Computed values

* Sr₅Au₂O₇ [#12]: r2SCAN meta-GGA ρ 6.82 g/cc, energy above the convex hull of competing phases 91 meV per atom, cohesive energy (E_coh) 4.74 eV atom⁻¹
* C15 ThMg₂: r2SCAN meta-GGA ρ 5.95 g/cc, energy above the convex hull of competing phases 4 meV per atom, cohesive energy (E_coh) 3.12 eV atom⁻¹, density of states at the Fermi level 0.84 per eV per atom